Computed values

Task: estimate the r2SCAN meta-GGA result for an O atom (bonded to 2 Ga and 1 Zn; 3.16 Å from the defect) at an O vacancy (charge 0; the missing O was bonded to 2 Ga and 1 Zn; nearest metals Zn at 1.4 Å, Ga at 1.6 Å, Ga at 2.6 Å, Ga at 3.2 Å and Zn at 3.5 Å) in amorphous InGaZnO₄ generated with a cooling rate of 3 K/ps (remark: such values missed their lab check; a learned potential made the glass).
Answer: oxygen-17 quadrupolar coupling C_Q 4.91 MHz and quadrupolar asymmetry parameter η_Q 0.51